Q: What does DFT-HSE06 give for NaZn(SO4)F (C2/c)?
A: The calculated Eg is 6.66 eV.

Experimentally, ZnSe (F-43m) has a surface energy of 0.6 J/m² ((110) face, fracture energy, fracture experiments).
Task: estimate the r2SCAN+rVV10 result for the (10-10) facet of ZnSe (P6222).
Answer: γ_surf 0.51 J/m^2

Q: What does DFT-r2SCAN give for Zn3Mg2SeS4 (I-4m2)?
A: The shear modulus G is 27 GPa and the elastic modulus is 71 GPa.

Q: What does r2SCAN+rVV10 give for anti-K2NiF4-type Sr4Sb2O?
A: The volume per atom is 30.2 Å³/atom.

Q: What does r2SCAN+rVV10 give for Cd4B6O13 (I-43m)?
A: The net magnetic moment μ is 0.00 Bohr magnetons per atom.

Task: estimate the Boltzmann equation in r2SCAN result for Bi2Ga4O9 (P21212) (temperature: 300).
Answer: orientation-averaged phonon thermal conductivity at 300 K from r²SCAN Boltzmann transport calculations 1.73 W/m·K, worst-direction phonon thermal conductivity kph at 300 K (Boltzmann transport, r2SCAN) 1.26 W/m·K, lattice thermal conductivity anisotropy ratio κ_max/κ_min at 300 K (BTE, r2SCAN) 1.78, average phonon linewidth-to-frequency ratio at 300 K from the Boltzmann transport equation with r2SCAN 6.39 % and fractional contribution of intermode tunnelling to κph at T = 300 K from the phonon Boltzmann equation in r2SCAN 30.54 %

Task: estimate the DFT-r2SCAN result for Zr8O3N2 (C2/m).
Answer: electrical resistivity at 300 K 115.8 micro-ohm cm

Q: What does r2SCAN with independent particles and HSE06's gap, at long wavelengths give for GeSi7 (P-43m) (gap: HSE06, wavelength: 589, thickness: 500)?
A: The n(0) (IPA) is 3.36 and the long-wavelength birefringence in the independent-particle approximation is 0.000.

Q: What does r2SCAN, from the optical spectrum give for NbSi (Cmcm)?
A: The free-carrier plasma frequency ωp is 5.50 eV.

Q: What does DFT-r2SCAN give for AuY2Si3 (Fmmm)?
A: The ratio of the second-largest to the largest principal plasma energy is 0.99, the solar absorptivity of a planar surface is 49 %, the luminous transmittance in daylight (10 nm film) is 21 %, the quasi-static Q_LSPR (−ε1/ε2) at 633 nm is 0.00, the R(633 nm) is 52 % and the absolute reflectance anisotropy between polarizations at 633 nm is 3 points.

Task: estimate the DFT-r2SCAN result for Al2Si2O7 (C2/c).
Answer: r2SCAN-BTE phonon thermal conductivity at 300 K, maximised over all directions 24.08 W/m·K

Q: What does DFT-r2SCAN give for Sm3Mg4Ga4 (Immm)?
A: The density ρ is 5.57 g/cm^3, the ΔE vs. competing phases is 10 meV atom⁻¹ and the DOS at the Fermi level is 0.28 per eV per atom.